crystal  case  method  hole mass (harmonic mean over directions) [m_e]  energy relative to the unstrained cell [meV/atom]  uniaxial stress, positive in tension [GPa]
TiNiGe half-Heusler  uniaxial [111] strain of +0.8%  LDA  0.884  0.592  2.075